When the F_N defect in wurtzite gallium nitride (P63mc) (charge 0, C1 symmetry) is calculated with r2SCAN, the mean distance from F to 2 Ga neighbours (for the defect's F) is 1.946 Å and the net spin moment is 0 μB.